Simulation summary

Within r2SCAN, VCoIr2 (P4/mmm) is found to have a calculated Eg (with SOC) of 0.00 eV.
Sc3Zr3NiTe2 (P-62m) was studied in r2SCAN, where its calculated Eg (with SOC) equals 0.00 eV.
Ba4SnTeBr2 (P2/m) was studied in r²SCAN+rVV10, where its calculated Eg (with SOC) equals 0.00 eV.
Within HSE06, Sr3Pd4Bi2 (C2/m) is found to have a calculated Eg (with SOC) of 0.00 eV.
Hf3Zr3TiN8 (R-3m) was studied in r2SCAN, where its calculated Eg (with SOC) equals 0.00 eV.
Within HSE06, Cs4K3NaCl8 (R-3m) is found to have a calculated Eg (with SOC) of 6.16 eV.
Within r2SCAN, RhTaO4 (Cmmm) is found to have a calculated Eg (with SOC) of 0.09 eV.
Within r2SCAN, Ca4Au5In (P4/mmm) is found to have a calculated Eg (with SOC) of 0.00 eV.
TlRe2O2F6 (C2/m) was studied in r2SCAN, where its calculated Eg (with SOC) equals 0.00 eV.
Within HSE06, K2PdPtBr6 (Fm-3m) is found to have a calculated Eg (with SOC) of 0.00 eV.
Within HSE06, Ba3Pt4Sb4 (Immm) is found to have a calculated Eg (with SOC) of 0.00 eV.
Sr2MgCu3Sb4 (P-4m2) was studied in r2SCAN, where its calculated Eg (with SOC) equals 0.00 eV.